Si, Os at an interstitial site (Os$_{\mathrm{i}}$), charge 0, spin 1, about Td symmetry, nucleus: Si with 4 Si at 2.35 to 2.36 Å, 5.95 Å from the atom with the most spin, mean of 12 alike by DFT-HSE06 -> net spin on the atom (in its Voronoi cell) 0.007 electrons, net s spin on the atom (in its PAW sphere) 0.001 electrons, net p spin on the atom (in its PAW sphere) 0.002 electrons
4H-SiC in P6$_3$mc, B at the Si position (BSi), 4H polytype, charge 0, spin 1/2, on the hexagonal site of Si, about Cs symmetry, nucleus: C with 4 Si at 1.88 to 1.89 Å, 2.96 Å from the atom with the most spin by r²SCAN on HSE06 geometries -> net spin on the atom (in its Voronoi cell) 0.042 electrons